## Ag-In-Al compound Ag2InAl2 in P4/mbm
r2SCAN results
reflectivity (450 nm): 80 %
reflectivity (550 nm): 79 %
reflectivity (633 nm): 77 %
reflectivity (650 nm): 77 %

## Zr-Pd-Zn compound ZrPd6Zn in P4/mmm
r2SCAN results
reflectivity (450 nm): 66 %
reflectivity (550 nm): 61 %
reflectivity (633 nm): 57 %
reflectivity (650 nm): 56 %

## Ca-In compound Ca5In3 in P-62m
r2SCAN results
reflectivity (450 nm): 44 %
reflectivity (550 nm): 49 %
reflectivity (633 nm): 60 %
reflectivity (650 nm): 60 %

## Y-Au-Al compound YAu2Al2 in P4/nmm
r2SCAN results
reflectivity (450 nm): 45 %
reflectivity (550 nm): 46 %
reflectivity (633 nm): 57 %
reflectivity (650 nm): 59 %

## SrY2Ir2 in I4/mmm
r2SCAN results
reflectivity (450 nm): 41 %
reflectivity (550 nm): 47 %
reflectivity (633 nm): 50 %
reflectivity (650 nm): 50 %

## Pd2AlSn in P4/mmm
r2SCAN results
reflectivity (450 nm): 56 %
reflectivity (550 nm): 66 %
reflectivity (633 nm): 68 %
reflectivity (650 nm): 68 %

## Ti-Au-Al compound Ti2Au8Al in Immm
r2SCAN results
reflectivity (450 nm): 52 %
reflectivity (550 nm): 51 %
reflectivity (633 nm): 52 %
reflectivity (650 nm): 53 %

## Mg-Rh-Ga compound Mg2Rh2Ga3 in C2/m
r2SCAN results
reflectivity (450 nm): 48 %
reflectivity (550 nm): 52 %
reflectivity (633 nm): 50 %
reflectivity (650 nm): 51 %

## Y-Ni-Cu-Ga compound YNiCuGa2 in I-4m2
r2SCAN results
reflectivity (450 nm): 41 %
reflectivity (550 nm): 49 %
reflectivity (633 nm): 54 %
reflectivity (650 nm): 58 %

## La-Au-In compound La3Au2In4 in C2/m
r2SCAN results
reflectivity (450 nm): 52 %
reflectivity (550 nm): 55 %
reflectivity (633 nm): 56 %
reflectivity (650 nm): 55 %

## LaRh in Pnma
r2SCAN results
reflectivity (450 nm): 57 %
reflectivity (550 nm): 57 %
reflectivity (633 nm): 60 %
reflectivity (650 nm): 61 %

## Li2CaSn in Fm-3m
r2SCAN results
reflectivity (450 nm): 46 %
reflectivity (550 nm): 44 %
reflectivity (633 nm): 41 %
reflectivity (650 nm): 41 %

## Ca-Pd-Sn compound Ca5Pd6Sn in Immm
r2SCAN results
reflectivity (450 nm): 46 %
reflectivity (550 nm): 58 %
reflectivity (633 nm): 65 %
reflectivity (650 nm): 66 %

## Mg-Zn-Sn compound Mg14ZnSn in P-6m2
r2SCAN results
reflectivity (450 nm): 88 %
reflectivity (550 nm): 88 %
reflectivity (633 nm): 88 %
reflectivity (650 nm): 88 %

## BaCa2Al in P4/mmm
r2SCAN results
reflectivity (450 nm): 52 %
reflectivity (550 nm): 53 %
reflectivity (633 nm): 57 %
reflectivity (650 nm): 58 %

## strontium nickel boride Sr2Ni5B4 in C2/m
r2SCAN results
reflectivity (450 nm): 46 %
reflectivity (550 nm): 50 %
reflectivity (633 nm): 55 %
reflectivity (650 nm): 56 %

## Ba-Mg-In compound Ba3Mg2In7 in R-3m
r2SCAN results
reflectivity (450 nm): 65 %
reflectivity (550 nm): 65 %
reflectivity (633 nm): 65 %
reflectivity (650 nm): 66 %

## Sm-Ga compound Sm5Ga3 in P4/ncc
r2SCAN results
reflectivity (450 nm): 42 %
reflectivity (550 nm): 47 %
reflectivity (633 nm): 60 %
reflectivity (650 nm): 61 %

## AgAu6Ga2 in Amm2
r2SCAN results
reflectivity (450 nm): 65 %
reflectivity (550 nm): 73 %
reflectivity (633 nm): 76 %
reflectivity (650 nm): 76 %

## Zr2CTe in R3m
r2SCAN results
reflectivity (450 nm): 39 %
reflectivity (550 nm): 41 %
reflectivity (633 nm): 44 %
reflectivity (650 nm): 45 %

## Ti2Ni2Cu3 in C2/m
r2SCAN results
reflectivity (450 nm): 55 %
reflectivity (550 nm): 55 %
reflectivity (633 nm): 52 %
reflectivity (650 nm): 51 %

## lanthanum platinum borocarbide in I4/mmm
r2SCAN results
reflectivity (450 nm): 38 %
reflectivity (550 nm): 43 %
reflectivity (633 nm): 44 %
reflectivity (650 nm): 45 %

## Nb-Ni-Ru compound Nb3NiRu2 in Cmmm
r2SCAN results
reflectivity (450 nm): 57 %
reflectivity (550 nm): 56 %
reflectivity (633 nm): 57 %
reflectivity (650 nm): 58 %

## strontium silver tin germanide Sr2Ag3Sn4Ge in P-4m2
r2SCAN results
reflectivity (450 nm): 52 %
reflectivity (550 nm): 53 %
reflectivity (633 nm): 52 %
reflectivity (650 nm): 53 %

## La-Ru-Ga compound LaRuGa4 in Cmcm
r2SCAN results
reflectivity (450 nm): 57 %
reflectivity (550 nm): 59 %
reflectivity (633 nm): 59 %
reflectivity (650 nm): 58 %

## La3RuTl in P63/m
r2SCAN results
reflectivity (450 nm): 48 %
reflectivity (550 nm): 48 %
reflectivity (633 nm): 57 %
reflectivity (650 nm): 58 %

## Ta-Ru compound TaRu2 in Cmmm
r2SCAN results
reflectivity (450 nm): 58 %
reflectivity (550 nm): 57 %
reflectivity (633 nm): 56 %
reflectivity (650 nm): 56 %

## Ta4CrRu3 in P4/mmm
r2SCAN results
reflectivity (450 nm): 54 %
reflectivity (550 nm): 54 %
reflectivity (633 nm): 54 %
reflectivity (650 nm): 54 %

## Fe-Ga compound Fe2Ga in P6_3/mmc
r2SCAN results
reflectivity (450 nm): 51 %
reflectivity (550 nm): 54 %
reflectivity (633 nm): 54 %
reflectivity (650 nm): 54 %

## Sr-Pt-Au-Ga compound SrPtAuGa2 in P4/nmm
r2SCAN results
reflectivity (450 nm): 67 %
reflectivity (550 nm): 66 %
reflectivity (633 nm): 68 %
reflectivity (650 nm): 68 %

## tungsten rhodium phosphide WRhP2 in P6_3/mmc
r2SCAN results
reflectivity (450 nm): 51 %
reflectivity (550 nm): 46 %
reflectivity (633 nm): 48 %
reflectivity (650 nm): 48 %

## Ag-Zn-Ga compound Ag4Zn7Ga in P-3m1
r2SCAN results
reflectivity (450 nm): 80 %
reflectivity (550 nm): 82 %
reflectivity (633 nm): 83 %
reflectivity (650 nm): 83 %